We ran PET-MAD, on structures that it relaxed and DFT didn't on the (10-10) surface plane of Ni18SiSb17 (space group P-62m) (remark: on (10−10), next to Ni) and found that its ΔE‡(H2* dissociation, MLIP//MLIP) is 0.11 eV, its MLIP transition-state energy for H2 dissociation on MLIP-relaxed structures is -0.15 eV and its co-adsorption energy of neighbouring H2 fragments from a machine-learning interatomic potential at its own optimised geometries is -0.95 eV.